According to r2SCAN meta-GGA, Ca₂Mg₆In₃ (#189) has a states at the Fermi level per eV per atom of its element (Ca 3d) of 0.49, a states at the Fermi level per eV per atom of its element (In 5s) of 0.038 and a states at the Fermi level per eV per atom of its element (In 5p) of 0.91.
According to r2SCAN meta-GGA, BaRh₃ (#166) has a states at the Fermi level per eV per atom of its element (Ba 5d) of 0.24 and a states at the Fermi level per eV per atom of its element (Rh 4d) of 1.18.
According to r2SCAN meta-GGA, Yb₂RuH₆ (#225) has a states at the Fermi level per eV per atom of its element (Yb 5d) of 0.011, a states at the Fermi level per eV per atom of its element (Yb 4f) of 1.41, a states at the Fermi level per eV per atom of its element (Ru 4d) of 0.034 and a states at the Fermi level per eV per atom of its element (H 1s) of 0.002.
At the r2SCAN meta-GGA level, ScNi₂Sn₃ (#139) shows a states at the Fermi level per eV per atom of its element (Sc 3d) of 0.85, a states at the Fermi level per eV per atom of its element (Ni 3d) of 0.46, a states at the Fermi level per eV per atom of its element (Sn 5s) of 0.043 and a states at the Fermi level per eV per atom of its element (Sn 5p) of 0.27.
According to r2SCAN meta-GGA, Rh3AgZn4 (P4/mmm) has a states at the Fermi level per eV per atom of its element (Rh 4d) of 0.63, a states at the Fermi level per eV per atom of its element (Ag 4d) of 0.030 and a states at the Fermi level per eV per atom of its element (Zn 3d) of 0.014.
At the r2SCAN meta-GGA level, Y4Cu3Ga (R-3m) shows a states at the Fermi level per eV per atom of its element (Y 4d) of 0.78, a states at the Fermi level per eV per atom of its element (Cu 3d) of 0.11, a states at the Fermi level per eV per atom of its element (Ga 4s) of 0.021 and a states at the Fermi level per eV per atom of its element (Ga 4p) of 0.53.
According to r2SCAN meta-GGA, Ti₂TaGe₆ (#21) has a states at the Fermi level per eV per atom of its element (Ti 3d) of 0.71, a states at the Fermi level per eV per atom of its element (Ta 5d) of 0.48, a states at the Fermi level per eV per atom of its element (Ge 4s) of 0.017 and a states at the Fermi level per eV per atom of its element (Ge 4p) of 0.12.
At the r2SCAN meta-GGA level, Y6Au5Ga (Immm) shows a states at the Fermi level per eV per atom of its element (Y 4d) of 0.60, a states at the Fermi level per eV per atom of its element (Au 5d) of 0.075, a states at the Fermi level per eV per atom of its element (Ga 4s) of 0.033 and a states at the Fermi level per eV per atom of its element (Ga 4p) of 0.58.
According to r2SCAN meta-GGA, LuZrGe₄ (#38) has a states at the Fermi level per eV per atom of its element (Lu 5d) of 0.37, a states at the Fermi level per eV per atom of its element (Lu 4f) of 0.004, a states at the Fermi level per eV per atom of its element (Zr 4d) of 0.41, a states at the Fermi level per eV per atom of its element (Ge 4s) of 0.017 and a states at the Fermi level per eV per atom of its element (Ge 4p) of 0.18.
At the r2SCAN meta-GGA level, Ti5Co4In (P4/mmm) shows a states at the Fermi level per eV per atom of its element (Ti 3d) of 0.81, a states at the Fermi level per eV per atom of its element (Co 3d) of 0.20, a states at the Fermi level per eV per atom of its element (In 5s) of 0.011 and a states at the Fermi level per eV per atom of its element (In 5p) of 0.18.
According to r2SCAN meta-GGA, TiNb₁₄V (#123) has a states at the Fermi level per eV per atom of its element (Ti 3d) of 2.01, a states at the Fermi level per eV per atom of its element (Nb 4d) of 1.06 and a states at the Fermi level per eV per atom of its element (V 3d) of 0.80.
According to r2SCAN meta-GGA, CaCr4S8 (R-3m) has a states at the Fermi level per eV per atom of its element (Ca 3d) of 0.024, a states at the Fermi level per eV per atom of its element (Cr 3d) of 0.60 and a states at the Fermi level per eV per atom of its element (S 3p) of 0.42.
At the r2SCAN meta-GGA level, V₁₂IrPt₃ (#47) shows a states at the Fermi level per eV per atom of its element (V 3d) of 1.16, a states at the Fermi level per eV per atom of its element (Ir 5d) of 0.36 and a states at the Fermi level per eV per atom of its element (Pt 5d) of 0.45.
According to r2SCAN meta-GGA, Ca2Pd2Si (Fdd2) has a states at the Fermi level per eV per atom of its element (Ca 3d) of 0.18, a states at the Fermi level per eV per atom of its element (Pd 4d) of 0.099 and a states at the Fermi level per eV per atom of its element (Si 3p) of 0.28.
At the r2SCAN meta-GGA level, Y₂CoSe (#63) shows a states at the Fermi level per eV per atom of its element (Y 4d) of 0.51, a states at the Fermi level per eV per atom of its element (Co 3d) of 0.33 and a states at the Fermi level per eV per atom of its element (Se 4p) of 0.052.
At the r2SCAN meta-GGA level, Ga₇Al (#225) shows a states at the Fermi level per eV per atom of its element (Ga 4s) of 0.13, a states at the Fermi level per eV per atom of its element (Ga 4p) of 0.27 and a states at the Fermi level per eV per atom of its element (Al 3p) of 0.22.